| Crystal | Symmetry | Case | Method | Remark | Result | lab value |
|---|---|---|---|---|---|---|
| zb-Al₀.₆₇Sc₀.₃₃N:Mg,Hf with Mg on 4.17% and Hf on 4.17% of cation sites | - | relaxed lattice parameters and positions (zero stress), one Al₂₈Sc₁₆Hf₂Mg₂N₄₈ SQS, no configurational averaging | PBEsol | not checked against measurements | a-axis lattice parameter 4.568 Å | - |
| polar orthorhombic (Pca21) Hf0.5Zr0.5O2 with N on 3.12% of the anion sites and F on 3.12% of the anion sites | - | stress-free, one quasi-random Hf16Zr16O60N2F2 cell | r2SCAN+rVV10 | not checked against measurements | a-axis lattice parameter 5.251 Å; b-axis lattice constant 5.048 Å; lattice parameter c 5.079 Å | - |
| polar orthorhombic (Pca21) HfO2 with Al on 12.5% of the cation sites and W on 6.25% of the cation sites | - | stress-free, one quasi-random Hf26Al4W2O64 cell | PBEsol | not checked against measurements | a-axis lattice parameter 5.248 Å; b-axis lattice constant 4.968 Å; lattice parameter c 5.012 Å | - |
| rock salt Al0.67Sc0.33N with C on 2.08% of the anion sites and O on 2.08% of the anion sites | - | relaxed lattice parameters and positions (zero stress), one Al₃₂Sc₁₆CN₄₆O SQS, no configurational averaging | r2SCAN | not checked against measurements | a-axis lattice parameter 4.222 Å | - |
| Sc/H co-substituted polar orthorhombic Hf₀.₅Zr₀.₅O₂, Sc at 6.25% of the cation sublattice and H at 3.12% of the anion sublattice | - | relaxed lattice parameters and positions (zero stress), one Hf₁₅Zr₁₅Sc₂O₆₂H₂ SQS, no configurational averaging | HSE06 | not checked against measurements | a-axis lattice parameter 5.245 Å; b-axis lattice constant 5.042 Å; lattice parameter c 5.075 Å | - |
| rock-salt MgO with 2 Sc for Mg and 1 Mg vacancy in 16 formula units | - | lowest arrangement found, stress-free, space group Fmm2, pseudocubic axes a ≤ b ≤ c | r2SCAN+rVV10 | not checked against measurements | cell length a 4.216 Å; b-axis length 4.216 Å; c 4.246 Å; volume per f.u. 18.86 Å^3; largest deviation of α, β or γ from 90° 0.1 degrees | - |
| rock-salt BaO with 2 Ca for Ba in 16 formula units | - | one quasi-random cell, stress-free, space group Fmm2, pseudocubic axes a ≤ b ≤ c | PBEsol | not checked against measurements | cell length a 5.389 Å; b-axis length 5.389 Å; c 5.473 Å; volume per f.u. 39.74 Å^3; largest deviation of α, β or γ from 90° 0.2 degrees | - |
| YCoSi₂ | Cmcm | - | RPBE | - | a-axis length 4.0646 Å; cell length b 16.3521 Å; c 4.007 Å | - |
| periodic (111) heterostructure of alternating BaTiO₃ and BaZrO₃ perovskite layers | - | 3 and 1 cation planes in turn, stress-free, space group Cm, pseudocubic axes a ≤ b ≤ c | r2SCAN+rVV10 | not checked against measurements; functionals give different space groups | cell length a 4.037 Å; b-axis length 4.040 Å; c 4.056 Å; volume per f.u. 66.17 Å^3; average inter-octahedral bond angle at the shared anions 174.9 degrees; largest deviation of α, β or γ from 90° 0.1 degrees | - |
| NbN | Fm3̄m | at a constant hydrostatic pressure of 4 GPa | PBEsol | in r2SCAN the structure is unstable, or nearly so, even before it's strained | a-axis length 4.363 Å | NbN (B1 (rock-salt), Fm-3m) at ambient pressure: a = 4.38 Å |
| layered hexagonal (held flat) GaN with Mg on 18.8% of the cation sites and compensating vacancies on 6.25% of the N sites | - | stress-free, one quasi-random Ga39Mg9N45 cell | r2SCAN+rVV10 | not checked against measurements | a-axis lattice parameter 3.377 Å; lattice parameter c 4.546 Å | - |
| layered hexagonal phase of GaN containing calcium at 16.7% and hafnium at 16.7% of the cation sites, constrained to stay flat | - | in-plane lattice fixed to that of wurtzite (0001) at 0% biaxial strain, one Ga₃₂Ca₈Hf₈N₄₈ special quasirandom structure | PBEsol | not checked against measurements | a-axis lattice parameter 3.349 Å; lattice parameter c 4.997 Å | - |
| cation-codoped polar orthorhombic HfO₂ containing Mg (3.12% of cation sites) and Ta (6.25% of cation sites) | - | relaxed lattice parameters and positions (zero stress), one Hf₂₉Ta₂MgO₆₄ SQS, no configurational averaging | r2SCAN | not checked against measurements | a-axis lattice parameter 5.241 Å; b-axis lattice constant 5.016 Å; lattice parameter c 5.051 Å | - |
| Ba-site-substituted BaZrO₃ in the perovskite structure (1 Zn per 8 f.u.) | - | σ = 0, P1, pseudocubic axes sorted a ≤ b ≤ c | PBEsol | not checked against measurements | cell length a 4.147 Å; b-axis length 4.173 Å; c 4.180 Å; volume per f.u. 72.32 Å^3; average inter-octahedral bond angle at the shared anions 165.4 degrees; largest deviation of α, β or γ from 90° 0.6 degrees | - |
| perovskite BaTiO₃:La,Al (6 La_Ba + 6 Al_Ti per 8 f.u.) | - | one quasi-random cell, stress-free, space group Ama2, pseudocubic axes a ≤ b ≤ c | LDA | not checked against measurements | cell length a 3.793 Å; b-axis length 3.804 Å; c 3.804 Å; volume per f.u. 54.88 Å^3; average inter-octahedral bond angle at the shared anions 171.1 degrees; largest deviation of α, β or γ from 90° 0.1 degrees | - |
| NbB₂ | P6/mmm | - | r2SCAN | - | a-axis length 3.101 Å; c 3.322 Å | a = 3.1, c = 3.3 Å (hexagonal) |
| AlN in the layered hexagonal phase constrained flat, with anion-site O at 6.25% and compensating cation vacancies at 2.08% of cation sites | - | clamped to the wurtzite phase's (0001) plane at +1% biaxial strain, Al47N45O3 cell | PBEsol | not checked against measurements | a-axis lattice parameter 3.145 Å; lattice parameter c 4.334 Å | - |
| polar orthorhombic (Pca21) ZrO2 with Sc on 6.25% of the cation sites and W on 3.12% of the cation sites | - | stress-free, one quasi-random Zr29Sc2WO64 cell | r2SCAN | not checked against measurements | a-axis lattice parameter 5.282 Å; b-axis lattice constant 5.060 Å; lattice parameter c 5.090 Å | - |
| layered hexagonal phase of AlN containing indium at 4.17% and yttrium at 4.17% of the cation sites, constrained to stay flat | - | relaxed lattice parameters and positions (zero stress), one Al₄₄In₂Y₂N₄₈ SQS, no configurational averaging | r2SCAN+rVV10 | not checked against measurements | a-axis lattice parameter 3.337 Å; lattice parameter c 4.233 Å | - |
| zb-AlN:Sr,Ti with Sr on 4.17% and Ti on 4.17% of cation sites | - | relaxed lattice parameters and positions (zero stress), one Al₄₄Sr₂Ti₂N₄₈ SQS, no configurational averaging | PBEsol | not checked against measurements | a-axis lattice parameter 4.431 Å | - |
| Ca-site-substituted CaTiO₃ in the perovskite structure (1 Pb per 8 f.u.) | - | stress-free cell, Pm, pseudocubic setting with a ≤ b ≤ c | LDA | not checked against measurements | cell length a 3.777 Å; b-axis length 3.785 Å; c 3.794 Å; volume per f.u. 54.23 Å^3 | - |
| Lu₂Au₂In | P4/mbm | - | PBEsol | the lattice has imaginary phonons at 295 K in one or more functionals | a-axis length 7.7465 Å; c 3.6036 Å | - |
| periodic (110) heterostructure of alternating SrTiO₃ and CaTiO₃ perovskite layers | - | 1 and 3 cation planes in turn, stress-free, space group Pcc2, pseudocubic axes a ≤ b | PBEsol | not checked against measurements | cell length a 3.818 Å; b-axis length 3.818 Å; c 3.877 Å; volume per f.u. 56.51 Å^3; average inter-octahedral bond angle at the shared anions 156.9 degrees; largest deviation of α, β or γ from 90° 0.1 degrees | - |
| polar orthorhombic (Pca21) ZrO2 with Ga on 3.12% of the cation sites and V on 3.12% of the cation sites | - | stress-free, one quasi-random Zr30GaVO64 cell | LDA | not checked against measurements | a-axis lattice parameter 5.221 Å; b-axis lattice constant 5.003 Å; lattice parameter c 5.022 Å | - |